Calculated properties

Compound & Space group & Case & Method & Remark & Result \\
\hline
Cd4TeSe3 & Pm-3m & - & DFT-PBEsol & doubtful: the cell and its end members may not have kept one structure & mixing energy relative to CdTe and CdSe in the Fm-3m structure 28.50 meV per atom \\
Al2AsSb & R3m & neutral antisite As on the Al sublattice (As_Al) (next to 3 As and 1 Sb), 28-atom supercell, referenced to the pure elements & PBE+D3 & doubtful: it includes the strain energy of another functional's geometry & defect formation energy 1.62 eV \\